DFT results

| crystal | case | functional | remark | isotropic H-1 hyperfine coupling constant of the atom with the largest spin density, charge state 0 [MHz] |
|---|---|---|---|---|
| near-interface H_i at the Al₀.₂₅Ga₀.₇₅N(0001)/Al₂O₃ interface | amorphous Al₂O₃ side of interface 2, 4.6 Å in, Al₀.₂₅Ga₀.₇₅N N face (000-1), bonds to 1 O when q = +1, to 1 Al when q = -1 | HSE06 | one site in one model; this method missed its lab check | 1235.9 |